Calculations on Li5Ir2Ga3 (space group R-3m) with DFT-r2SCAN yield a density of 7.72 g/cm³, a cohesive energy of 3.50 eV/atom and a states at Fermi level of 0.28 per eV per atom.